First-principles data

## AgSbS2 (P2/c)
SCAN results
remark: doubtful: it includes the strain energy of another functional's geometry
formation energy from the elements: -0.20 eV/atom
observed: AgSbS2 (phase not stated): formation enthalpy -103 kJ/mol (298 K, EMF)

## osmium disilicide (Cmce, #64), Ru_Os (site 2 of 2), 1 in 8
DFT (PBEsol) results
ΔE_sub: -0.31 eV

## PbSnSe2 (P4/nmm), (100) surface, 8.7 Å film
DFT (r2SCAN) results
remark: doubtful: this method may have relaxed the cell to another structure than the given one
E_vac − E_VBM: 4.79 eV

## ZnMnBaF6 (P312, #149)
DFT (PBEsol) results
maximum local spin moment: 4.444 μB

## GaFeMn6N2 (Fm-3m, #225), Ga_Fe[0], 40-atom cell, from the pure elements
DFT (r2SCAN) results
energy of formation: -0.88 eV

## NiPdY4(001) surface (C2/c, #15), 5.1 Å film
r2SCAN+rVV10 results
surface energy σ: 1.11 J m⁻²

## Sn3RhLa(100) surface (I4mm, #107), 9.5 Å film
DFT (r2SCAN) results
surface energy σ: 0.80 J m⁻²

## Zn2HgSe2Te(11-20) surface (P3m1, #156), 6.3 Å film
DFT (PBEsol) results
calculated VBM–CBM gap: 1.32 eV

## Co2Sc2Si (C2/m, #12), V_Co[0], 35-atom cell, from the pure elements
MACE-MPA-0 (machine-learned potential) results
energy of formation: 1.56 eV

## In2AuBaGe (I4mm, #107), V_Au[0], 25-atom cell
hybrid DFT (HSE06) results
DOS within ~0.4 eV of EF: 0.325 states/eV per atom

## Ni3Co2Fe3Mn2 (Pm, #6), V_Mn[0] (next to 2 Co, 1 Fe, 3 Mn and 6 Ni), 30-atom cell, from the pure elements
DFT (PBEsol) results
remark: doubtful
energy of formation: 1.78 eV

## InBSb2(11-20) surface (P3m1, #156), 4.0 Å film
DFT (r2SCAN) results
calculated Eg (direct): 0.967 eV

## Cu3Au-type Ir3Nb, Cd_Ir, 1 in 24
DFT (r2SCAN) results
ΔE_sub: 2.14 eV

## AlZn4Sr2Ge3 (P-4m2, #115), V_Zn[0] (site 1 of 3), 30-atom cell, from the pure elements
DFT (r2SCAN) results
energy of formation: 0.98 eV

## FeScGe (P4/nmm, #129), Sc_Ge[0], 24-atom cell
DFT (PBEsol) results
DOS within ~0.4 eV of EF: 0.895 states/eV per atom
spin polarization near the Fermi level: -28.10 %
cell spin magnetic moment: 7.849 μB
maximum local spin moment: 1.364 μB

## SnCdCu2S2Se2 (Fmm2, #42), Bi_Se, 1 in 8
DFT (PBEsol) results
calculated occupied-unoccupied gap: 0.000 eV

## Sc3Zn9Al2 (C2/m), Nb substituting for Sc (12-fold site), 1 in 6
r2SCAN+rVV10+SOC results
remark: doubtful: it includes the strain energy of another functional's geometry
ΔE_sub: 1.60 eV

## zinc metasilicate (R32, #155), V_O[0] (2-fold site), 40-atom cell, from the pure elements
SevenNet-0 (machine-learned potential) results
energy of formation: 5.19 eV

## PdTa2 (P4/nmm, #129)
PET-MAD-S 1.6 (machine-learned potential) results
frequency of the lowest Γ-point optical mode (negative values denote imaginary frequencies): 80.31 cm-1

## Cs4ZnCd3As4 (I-42m)
DFT-LDA results
remark: doubtful: it includes the strain energy of another functional's geometry
energy of mixing ΔE_mix (reference states: CsCdAs and CsZnAs, both in space group P4/nmm): 8.943 meV atom⁻¹

## Sn4ZnCo2(10-11) surface (R-3m, #166), 7.2 Å film
HISS results
remark: doubtful: it includes the strain energy of another functional's geometry
surface energy σ: 1.05 J m⁻²

## Sn3CdS4 (Pm-3m)
LAK results
remark: doubtful: it includes the strain energy of another functional's geometry
formation energy from the elements: -0.44 eV/atom

## B2 CoAl (Pm-3m), Hf substituting for Al, 6.25% Hf
DFT (r2SCAN) results
DOS within ~0.4 eV of EF: 0.512 states/eV per atom

## purple plague (AuAl2) (Fm-3m), (311) surface, 12.7 Å film
DFT (r2SCAN) results
WF: 4.68 eV

## CuYSi(11-20) surface (P63/mmc, #194), 10.2 Å film
r2SCAN+D3(BJ)-ATM results
WF: 3.93 eV

## InAgLaMg(110) surface (F-43m, #216), 5.1 Å film
optB86b-vdW results
WF: 3.46 eV

## KNOF2 (Pnma), (100) surface, 6.9 Å film
DFT (r2SCAN) results
surface energy σ: 0.22 J m⁻²

## ordered GeSe0.25Te0.75 (Pm, #6), Se_Te[0] (site 1 of 2), 32-atom cell, from the pure elements
revTPSS results
remark: doubtful: it includes the strain energy of another functional's geometry
energy of formation: -0.21 eV

## HgZnBeCdTe4 (I-4, #82)
DFT (PBEsol) results
V/N: 29.2 Å3/atom

## NbCoSi (P4/nmm)
DFT (PBEsol) results
DOS within ~0.4 eV of EF: 0.538 states/eV per atom

## CoW(11-20) surface (R-3m, #166), 6.7 Å film
DFT (r2SCAN) results
mean nearest-neighbour distance: 2.475 Å
slab thickness d between the centres of the outermost atoms: 5.126 Å
minimum interatomic distance: 2.339 Å

## AlCoAg2F7 (Imma, #74), Cl_F (next to 2 Co), 1 in 28
DFT (PBEsol) results
cell spin magnetic moment: 12 μB
maximum local spin moment: 2.629 μB